Calculated properties

Crystal	Symmetry	Case	Method	Remark	Result
amorphous SiOCN (hydrogen content 11 at.%, cell composition Si<sub>40</sub>O<sub>40</sub>N<sub>18</sub>C<sub>10</sub>H<sub>14</sub>)	-	one Cl2 molecule	r2SCAN+rVV10	not checked against measurements; the glass is a bond-switching model; for the intact gas, which may also react with the glass	solution energy at the lowest site (from the free gas, negative if bound, median over 5 cells) -0.66 eV; solution energy at the lowest site with zero-point energy (from the free gas, negative if bound, median over 5 cells) -0.64 eV
O<sub>2</sub> adsorbed on the (111) face of rhodium with an existing adlayer of 1.9 acac/nm²	-	1.57 nm² cell, acac: acetylacetonate	r2SCAN+rVV10//rev-vdW-DF2	the same calculation in rev-vdW-DF2 missed its lab check on clean surfaces; the slab's lower magnetic state isn't used	adsorption energy (negative if bound) -1.81 eV
amorphous In-Ga-Zn oxide (In:Ga:Zn = 2:1:1)	-	In atom (bonded to 6 O; 3.87 Å from the defect) at an O vacancy holding one H (charge -1; as H on metal; the missing O was bonded to 1 In, 1 Ga and 1 Zn; nearest metals Zn at 1.9 Å, In at 2.2 Å, Ga at 2.4 Å, Ga at 3.0 Å and Ga at 3.4 Å)	HSE06 on r2SCAN geometries	such values missed their lab check, which had only other elements; a learned potential made the glass; metals trap two of the electrons, and in HSE06 such forms are almost never as stable as charge +1; includes a lasting rearrangement of the glass	quadrupole coupling C_Q of ¹¹⁵In 114 MHz
InGaZnO<sub>4</sub> (amorphous, quench rate = 3 K/ps)	-	Ga atom (bonded to 5 O; to 4 O without the defect; 3.33 Å from the defect) at an O vacancy holding one H (charge +1; as H on metal; the missing O was bonded to 2 In and 1 Zn; nearest metals Zn at 1.8 Å, In at 2.1 Å, In at 2.1 Å, Ga at 3.3 Å and Zn at 3.5 Å)	r²SCAN	such values missed their lab check; a learned potential made the glass	quadrupole coupling C_Q of ⁷¹Ga -12.3 MHz; field-gradient asymmetry η 0.47
methylated amorphous SiO<sub>2</sub> with 2.8 Si-CH<sub>3</sub>/nm² and 1.4 OH/nm² (model of SiOCH)	-	reaction O-H* + butanal → O-(butanal·H)*, 1.45 nm² cell, gas at 10 Pa	transition-state theory on optB88-vdW//r2SCAN+rVV10	r2SCAN+rVV10 missed its lab check on sticking probabilities; one patch of a glass that a learned potential made; the slab may have a lower form	Arrhenius activation energy of the reaction from the adsorbed state (250 °C) 1.62 eV; log10 of the rate constant of the reaction from the adsorbed state in s⁻¹ (250 °C) -3.4; log10 of the reverse rate constant in s⁻¹ (250 °C) -0.4; log10 of the forward rate per site in s⁻¹, ignoring the reverse reaction (250 °C) -7.7
gaseous SiF2(NH3)	-	name: amminedifluorosilicon	ωB97M-V//ωB97X-D3(BJ)	-	change in the cation's energy on relaxing from the neutral's geometry -0.77 eV
single Na atom on suspended single-layer 1T-PtSe<sub>2</sub> with one V_Se in the top face	-	-	rev-vdW-DF2 on r2SCAN+rVV10 geometries	the same calculation in r2SCAN+rVV10 missed its lab check	binding energy (at its deepest site, against the free atom, positive if bound) 2.26 eV; energy relative to the free atom (at the transition state for passing through) 0.57 eV; energy relative to an adatom on the pristine sheet (at its deepest site) -0.77 eV; energy relative to an adatom on the pristine sheet (at the transition state for passing through) 2.06 eV
rhombohedral cobalt(III) fluoride	R-3c	-	optB88-vdW//rev-vdW-DF2	not checked against measurements; open d shells are described poorly without a U	harmonic free energy of formation at 200 °C (from solid Co and F2 gas at 1 bar) -1.612 eV/atom; harmonic free energy of formation at 300 °C (from solid Co and F2 gas at 1 bar) -1.546 eV/atom; harmonic free energy of formation at 400 °C (from solid Co and F2 gas at 1 bar) -1.481 eV/atom
vapor-phase oxidative addition (OA) step PtCl2(CO)2 + HCl → PtHCl3(CO)2	-	-	ωB97X-D3(BJ)	-	Hirshfeld charge on the Pt in the first reactant 0.33 e; Cl-H distance (reacting bond in the second reactant) 1.28 Å; Cl-H Mayer bond order (reacting bond in the second reactant) 0.99; Hirshfeld charge on the Cl in the second reactant -0.13 e
TiN(111), with a full layer of O in the places of the next N, and H on one O in three	-	etch step *Ti + *OH + HF(g) → *Ti-F + H2O(g) (HF turning OH into H2O), 0.93 nm² cell	RPBE//r2SCAN+rVV10	not checked against measurements	adsorption energy before reaction (negative if bound) -0.35 eV; reaction energy (from the separated reactants to the separated products) -0.23 eV; reaction energy (from the separated reactants to the adsorbed products, before desorption) -0.49 eV; desorption energy of the gaseous product 0.26 eV
gaseous Ni(MeCp)	-	name: (methylcyclopentadienyl)nickel	ωB97M-V without VV10//ωB97X-D3(BJ)	not checked against measurements	mean static electronic polarizability 13.5 Å³
gaseous AlF2Br	-	name: bromodifluoroaluminium	B2GP-PLYP-D3(BJ)//ωB97X-D3(BJ)	not checked against measurements	vertical electron affinity 0.18 eV; adiabatic electron affinity 1.15 eV; anion vertical detachment energy 2.39 eV
c-silicon	-	H<sub>i</sub>-Sn<sub>Si</sub> complex, net spin 0 μB at charge +1 and 1 μB at charge 0, in a metastable form at charge 0	DD-r2SCAN	one charge is never the lowest (negative U); such values missed their lab check	emission width at 0 K (electron capture at charge +1) 0.04 eV; emission width at 0 K (hole capture at charge 0) 0.06 eV
a-In–Ga–Zn–O with cation ratio In:Ga:Zn = 1:2:1	-	O atom (bonded to 1 In, 1 Ga and 1 Zn; 2.84 Å from the defect) at an O vacancy (charge +2; the missing O was bonded to 2 Ga and 1 Zn; nearest metals Zn at 2.1 Å, Ga at 2.7 Å, Ga at 2.9 Å, Ga at 3.3 Å and Ga at 3.3 Å)	r²SCAN	such values missed their lab check; a learned potential made the glass; includes a lasting rearrangement of the glass	quadrupole coupling C_Q of ¹⁷O 5.34 MHz; field-gradient asymmetry η 0.08
the aqueous cleavage of the W-O bond of WO2(OH)-OWO2OH (a cluster model of WO3) by acetic acid	-	3 further explicit waters, etchant at 1 mol/L, a path on which the metal first binds the new group	r2SCAN-D4/SMD//B3LYP-D4	this method missed its lab check; the change with temperature is unreliable; rough, as its top isn't a saddle; the metal has fewer neighbors than in many solids, so may react far more easily than its film; the metal may hold too few waters; ωB97M-V's barriers on metals are below measured ones; forms with a further bridge, which can be much lower, were left out	log10 of the Eyring rate per bond in s⁻¹ (80 °C, 1 mol/L of etchant) 5.5
H⁻ formation from gaseous NH<sub>2</sub> by electron-induced ion-pair dissociation, leaving NH⁺	-	-	B2GP-PLYP-D3(BJ)//ωB97X-D3(BJ)	not checked against measurements; a ground state's spin is unsure	thermochemical threshold energy at 0 K 16.90 eV
a parallel bilayer of H-MoTe2 in AbA BcB stacking	-	at -4% biaxial strain, sites lettered from the bottom, anions in capitals	r2SCAN+rVV10	not checked against measurements	interlayer spacing between the facing atomic planes 3.663 Å; electrostatic potential step (vacuum above minus below) -31.6 mV; interlayer shear mode of rigid layers 13.3 cm-1; interlayer breathing mode of rigid layers 22.9 cm-1; splitting of the top two valence bands at K 38 meV; mean electrostatic potential at the upper layer's atoms minus the lower's -29.1 mV
Sm-doped, O-deficient tetragonal Hf<sub>0.5</sub>Zr<sub>0.5</sub>O<sub>2</sub> (P42/nmc) with Sm on 6.25% of cation sites and compensating vacancies on 1.56% of O sites	-	stress-free, one quasi-random Hf15Zr15Sm2O63 cell	HSE06 on r2SCAN+rVV10 geometries	not checked against measurements; the tetragonal cell is distorted, and is tetragonal only on average; 4f levels left out	highest filled level relative to the polar Pca21 phase's (aligned at the anions) -0.08 eV; lowest empty level relative to the polar Pca21 phase's (aligned at the anions) 0.72 eV
C<sub>2</sub>H<sub>6</sub> on O/Ru(0001) at an O precoverage of 11.8 atoms/nm²	-	1.02 nm² cell	optB88-vdW//rev-vdW-DF2	the same calculation in rev-vdW-DF2 missed its lab check on clean surfaces	adsorption energy (negative if bound) -0.32 eV; change in adsorption energy from the clean surface (positive if weaker) -0.01 eV
AsOF<sub>2</sub>⁺ + F dissociation pathway of isolated AsOF<sub>3</sub>⁺	-	-	ωB97M-V//ωB97X-D3(BJ)	not checked against measurements	dissociation energy at 0 K 3.19 eV
gas-phase dissociative ionization e⁻ + SiMe(NH2)3 → Si(NH2)3 + CH3⁺ + 2 e⁻	-	-	B2GP-PLYP-D3(BJ)//ωB97X-D3(BJ)	not checked against measurements	thermochemical threshold energy at 0 K 13.70 eV
an O vacancy near the interface of amorphous Al2O3 on amorphous In3GaZn2O8	-	1.4 Å into the amorphous Al2O3 from interface 2, total charge +2, reaction: H in the O vacancy + H on a nearby anion → the vacancy + H2	HISS + transition-state theory with a kT/h prefactor	one path at one site in one model; the products have a lower arrangement; not checked against measurements	log10 of the zero-point-corrected reverse rate per second (at 125 °C) 6.0; log10 of the zero-point-corrected reverse rate per second (at 400 °C) 9.1
gas-phase DEA reaction NiClBr + e⁻ → NiCl + Br⁻	-	-	PBE0-D3(BJ)//ωB97X-D3(BJ)	not checked against measurements	thermochemical threshold energy at 0 K 0.11 eV
BH<sub>2</sub>OC(CH<sub>3</sub>)(CHC(CH<sub>3</sub>)(O))* → BHOC(CH<sub>3</sub>)(CHC(CH<sub>3</sub>)(O))* + H* on Ni(111)	-	-	RPBE//rev-vdW-DF2	the reactant is unbound in this method, so this means little	activation barrier from the adsorbed reactant 0.02 eV
bridged organosilica glass (SiCOH) with 25% CH<sub>2</sub> and 75% O bridges (simulated as Si<sub>32</sub>C<sub>16</sub>O<sub>48</sub>H<sub>32</sub>)	-	reaction Si-O + HF → Si-F + H-O of one molecule with one Si-O bond, at one 1.62 Å bond picked for a low transition state, with the attacked Si bonded to 3 O and 1 C, and the leaving O to 2 Si at an angle of 127° to the bond	r2SCAN on r2SCAN+rVV10 geometries	the same calculation in r2SCAN+rVV10 missed its lab check on reaction energies; the glass is a bond-switching model; the attacked bond doesn't fully break	reaction energy (from the free gas and the empty glass, negative if favourable) 0.22 eV
single O vacancy in the near-interface region of an amorphous Al<sub>2</sub>O<sub>3</sub>/(-201)-oriented β-Ga<sub>2</sub>O<sub>3</sub> structure	-	3.4 Å into the amorphous Al2O3 from interface 2, at a site bonded to 3 Al	HSE	one site in one model; one charge is only metastable; a nearby site is lower; a lower state of another sort isn't counted; a lower structure may be missing; this method missed its lab check; includes rebonding	vertical level above valence band of β-Ga2O3 (charge +1 to +2) 2.07 eV; relaxation energy after the vertical transition (charge +1 to +2) 2.64 eV; mass-weighted displacement ΔQ between the charge states (+2/+1) 5.2 amu^½ Å
amorphous In-Ga-Zn oxide (In:Ga:Zn = 3:1:2)	-	O atom (bonded to 1 In, 1 Ga and 1 Zn; 3.79 Å from the defect) at interstitial H (charge -1; as a hydroxyl; nearest metals Zn at 2.3 Å, Zn at 2.5 Å, In at 2.8 Å, In at 2.8 Å and Zn at 2.9 Å)	r²SCAN	not checked against measurements; a learned potential made the glass; it may ionize in a larger cell; metals trap two of the electrons, and in HSE06 such forms are almost never as stable as charge +1; without the cell's charged background, about 0.2 eV higher per unit of positive charge; with the core hole its sign may differ	initial-state O 1s binding-energy shift (relative to its element's mean in the defect-free film) 0.03 eV; initial-state O 1s binding-energy shift (relative to the same atom without the defect) 0.26 eV
sapphire (aluminium oxide)	-	Sb<sub>Al</sub>, charge +2	GGA-PBEsol	-	distance from Sb to O (the 3 nearest O) 1.94 Å; stretching force constant between Sb and O (the 3 nearest O) 17.2 eV/Å²; distance from Sb to O (the 4th to 6th nearest O) 2.01 Å; stretching force constant between Sb and O (the 4th to 6th nearest O) 10.2 eV/Å²
gas-phase dissociation SiMe3F⁺ → SiMe3⁺ + F	-	-	ωB97M-V//ωB97X-D3(BJ)	not checked against measurements	dissociation energy at 0 K 3.15 eV
monoclinic HfO2	P21/c	vacancy of Hf, charge -1, spin 1/2, about C1 symmetry, nucleus: O with 1 O at 1.32 Å and 1 Hf at 2.73 Å, part of the defect and with the most spin	PBEsol on HSE06 geometries	the state is in doubt	isotropic ¹⁷O hyperfine coupling a -23.9 MHz; axial ¹⁷O hyperfine coupling b (A∥ = a + 2b) -95.9 MHz; quadrupole coupling eQVzz/h of ¹⁷O 16.4 MHz; net spin on the atom (in its Voronoi cell) 0.575 electrons
isolated neutral Li–Os diatomic system	-	lowest electronic state found, spin-unrestricted	scalar-relativistic r2SCAN	-	net number of unpaired spins (0.125 Å apart) 1; net number of unpaired spins (0.15 Å apart) 1; net number of unpaired spins (0.2 Å apart) 1; net number of unpaired spins (0.25 Å apart) 1; net number of unpaired spins (0.3 Å apart) 1; net number of unpaired spins (0.35 Å apart) 1
gaseous BF3(NCMe)	-	name: (acetonitrile)trifluoroboron	B2GP-PLYP-D3(BJ)//ωB97X-D3(BJ)	not checked against measurements; the double hybrid and the other functionals disagree; an electronic state is unsure	vertical ionization energy 13.96 eV